Q: What does r²SCAN give for a (114) slab of tetragonal PaMn2Ga2 (space group I4/mmm)?
A: The γ_surf is 2.04 J m-2.

Q: What does r²SCAN give for Mn3Ga (space group Pm-3m)?
A: The E(lowest collinear) − E(noncollinear) is 80.3 meV per magnetic atom, the energy gain of noncollinear order at fixed geometry is 79.0 meV per magnetic atom, the energy gain ΔE of the lowest spin order identified, collinear or noncollinear, vs. the candidate's own order is 90.5 meV per magnetic atom, the spin-spin angle θ_ij of the nearest noncollinear pair is 98 °, the net magnetic moment per magnetic atom with unconstrained spin directions is 1.74 μB and the magnetization allowing for noncollinear spins is 1.07 T.

Q: What does r²SCAN give for hexagonal BaZnTi2N4 (space group P6322)?
A: The mean atomic volume is 16.9 Å³/atom.

Task: estimate the r²SCAN result for Ni2Pt3 (space group P4132).
Answer: mean atomic volume 13.6 Å³/atom

Task: estimate the HSE result for Mn2Si (space group F-43m).
Answer: computed energy band gap 0.00 eV

Task: estimate the r²SCAN result for Zr3Co2Pd2Sn3 (space group I-4m2) (remark: the magnetic order is undecided).
Answer: total magnetic moment per atom 0.24 μ_B/atom

Q: What does r²SCAN give for trigonal Er2LuC2 (space group P3m1)?
A: The calculated density is 8.98 g cm⁻³, the energy relative to competing phases is 4 meV/atom and the density of states at the Fermi level is 0.36 per eV per atom.

Q: What does r2SCAN+rVV10 give for Y2FeS4 (space group R-3m) (remark: the magnetic order is undecided)?
A: The highest magnetic moment on any atom is 3.53 μB, the net magnetization is 0.30 T and the energy advantage of parallel spin alignment over the best alternative arrangement is 0.0 meV per magnetic atom.

Q: What does r2SCAN+U give for monoclinic La3Mn2Os3O14 (space group C2)?
A: The energy gain ΔE of the lowest spin order identified, collinear or noncollinear, vs. the candidate's own order is 0.0 meV per magnetic atom, the energy gain of noncollinear order at fixed geometry is 0.0 meV per magnetic atom, the E(lowest collinear) − E(noncollinear) is 0.0 meV per magnetic atom, the noncoplanar stabilization energy relative to the most stable coplanar or collinear spin configuration is 0.0 meV per magnetic atom, the energy of the FM state above the lowest magnetic order (collinear or noncollinear) is 174 meV per magnetic atom and the magnetization allowing for noncollinear spins is 0.00 T.

Task: estimate the r2SCAN+U+rVV10, by a search for non-collinear orders result for orthorhombic iron oxybromide (space group Pmmn).
Answer: net magnetisation with non-collinear spins allowed 0.00 μB per formula unit

Task: estimate the r2SCAN+U result for Li2V(PO4)F2 (space group P21/m) (remark: the magnetic order is undecided).
Answer: total magnetic moment per atom 0.20 μ_B/atom

Task: estimate the r²SCAN result for tetragonal Sr2MoO5 (space group P4mm).
Answer: ΔH_f -2.68 eV per atom